First-principles data

elementary step SiH2Cl* + * → SiHCl* + H* on Mo3Si(110) with Si termination
functional: harmonic transition-state theory on RPBE//rev-vdW-DF2
200 °C forward rate constant, log10(k/s⁻¹): 11.6
300 °C forward rate constant, log10(k/s⁻¹): 11.9
400 °C forward rate constant, log10(k/s⁻¹): 12.1
log₁₀(k_−1/s⁻¹), reverse step, per site with θ = 1 for each reacting adsorbate, T = 300 °C: 13.1

amorphous InGaZnO4 with a low mass density of 5.24 g cm⁻³, In atom (with a share of the trapped electrons; neighbours O at 2.03, 2.14, 2.29 and 2.37 Å; nearest metal In at 2.76 Å; 2.09 Å from the defect) at an O vacancy (charge 0; the missing O was bonded to 2 In and 2 Zn; nearest metals In at 2.1 Å, In at 2.1 Å, Zn at 2.5 Å, Zn at 2.6 Å and Ga at 3.7 Å)
functional: HSE06 on r²SCAN geometries
remark: such values missed their lab check, which had only other elements; a learned potential made the glass; includes a lasting rearrangement of the glass
QCC C_Q for In-115: -345 MHz
EFG asymmetry parameter η: 0.56

polar Pca2₁ phase of HfO2 with 3.12 cat.% V and N on 1.56% of anion sites, zero stress, single Hf31VO63N SQS, single domain, axis 1 ∥ long axis, axis 3 ∥ P (fluorite reference)
functional: r²SCAN+rVV10
remark: not checked against measurements
33 component of the piezoelectric strain tensor d: -2.3 pm/V
31 component of the piezoelectric strain tensor d: -5.2 pm/V
32 component of the piezoelectric strain tensor d: -2.3 pm/V
15 component of the piezoelectric strain tensor d: -5.0 pm/V
24 component of the piezoelectric strain tensor d: 6.0 pm/V
d33,f with in-plane substrate clamping, along c: -4.28 pm/V

polar orthorhombic (Pca21) ZrO2 with Sn on 18.8% of the cation sites, stress-free, one quasi-random Zr26Sn6O64 cell, single domain, axis 1 the long one and 3 along the polarization as counted from fluorite
functional: GGA-PBEsol
remark: not checked against measurements
elastic modulus C44: 77 GPa
elastic modulus C55: 60 GPa
elastic modulus C66: 105 GPa

•Si≡N3 defect near the interface of Si3N4 on polar-face GaN, amorphous Si3N4 on GaN(000-1) (N face), interface no. 2, 1.0 Å from the interface into the Si3N4
functional: r²SCAN
remark: one site in one model; one charge is only metastable; the same calculation in HSE06 missed its lab check
energy of the +1/0 transition level relative to the valence-band edge of GaN: 2.37 eV
energy of the 0/-1 transition level relative to the valence-band edge of GaN: 2.71 eV

interstitial H atom beneath the Al(111) surface, H: 2.0 at./nm², strongest-binding site 2.15–4.3 Å deep
functional: BEEF-vdW on rescaled rev-vdW-DF2 geometries
remark: the same calculation in rev-vdW-DF2 missed its lab check on pure metals
absorption energy of H relative to ½ H2(g) (negative = exothermic): 0.78 eV
relative energy vs. surface H: 0.43 eV

the gas-phase reaction Hf(NMe2)3(OEt) → Hf(NMe2)3(OH) + C2H4
functional: r²SCAN-D4//PBE0-D3(BJ)
remark: not checked against measurements
one-step enthalpy of the transition state relative to the reactants at 298 K: 259.5 kJ/mol

elementary reaction Co(CH3N(CH2)CH2CH2N(CH3)CH3)Cl2* → CoCl2* + CH3N(CH2)CH2CH2N(CH3)CH3* on the Si termination of CoSi2(111)
functional: r²SCAN+rVV10//rev-vdW-DF2
remark: this method puts whole depositions too far uphill
surface reaction energy ΔE, each adsorbate in its own cell: -0.56 eV

zinc blende Si0.5Ge0.5, interstitial chromium (Cr_i) diffusion, an ordered alloy, path: the lowest for long-range travel, charge +1
functional: HSE
remark: not checked against measurements
E_m: 0.64 eV

H2S adsorbed on bare tetragonal SrTiO3(001), TiO2-ended, coverage 0.83 per nm², intact
functional: r²SCAN+rVV10
remark: the real surface's reconstruction is left out
shortest interfacial S-Ti bond, adsorbate S to substrate Ti: 2.69 Å
largest change in S–H bond distance upon adsorption: 0.004 Å

one molybdenum adatom on a 1×1 commensurate rhodium overlayer two atomic layers thick on Ru(0001)
functional: GGA-PBEsol
remark: not checked against measurements; the added element's arrangement is assumed
minimum activation energy for surface diffusion by hopping: 0.540 eV

the reaction HCHO* → CH2* + O* on Si-terminated C54-TiSi2(111)
functional: rev-vdW-DF2
remark: this method missed its lab check
energy barrier for the surface reaction from the adsorbed initial state: 0.60 eV
energy of the activated complex relative to the reactant in the gas phase: -0.94 eV

gas-phase reaction PH2Et → PH3 + C2H4
functional: CCSD(T)//PBE0-D3(BJ)
remark: not checked against measurements
reaction enthalpy change, ΔH_rxn (298 K): 96.7 kJ/mol

clean tungsten (110) surface, reaction Hf(NEtMe)4 → Hf(NEtMe)3* + NEtMe* (Hf(NEtMe)4 = tetrakis(ethylmethylamido)hafnium) at a full inhibitor layer of ethanol (bound by EtOH → C2H5O* + ½ H2; 6.7 per nm²), lateral cell area 1.48 nm², under 10 Pa of gas
functional: transition-state theory on r²SCAN+rVV10
remark: not checked against measurements; from a constrained structure, not a true saddle; the final products' energy is unknown; the inhibitors move aside, over an unknown barrier; with estimated vibrations
log10 of the site-normalised net rate (s⁻¹) at 150 °C, parallel reactions not considered: -65.4
log10 of the site-normalised net rate (s⁻¹) at 250 °C, parallel reactions not considered: -54.3
log10 of the site-normalised net rate (s⁻¹) at 350 °C, parallel reactions not considered: -46.7

cyclo[C(CHCH)CHCHCHCH]* + * → cyclo[C(CCH)CHCHCHCH]* + H* over Mo(110)
functional: optB88-vdW//rev-vdW-DF2
remark: the same calculation in rev-vdW-DF2 missed its lab check
energy barrier for the surface reaction from the adsorbed initial state: 0.64 eV

Si-terminated NbSi2(10-12) with an adlayer of Br atoms, A = 1.53 nm²
functional: RPBE//rev-vdW-DF2
remark: not checked against measurements; the surface itself rearranges
adsorbate formation energy averaged over the layer, 6.5 nm⁻², with the chemical potential set by Br2(g): -1.43 eV
adsorbate formation energy averaged over the layer, 7.8 nm⁻², with the chemical potential set by Br2(g): -1.25 eV
adsorbate formation energy averaged over the layer, 9.1 nm⁻², with the chemical potential set by Br2(g): -1.06 eV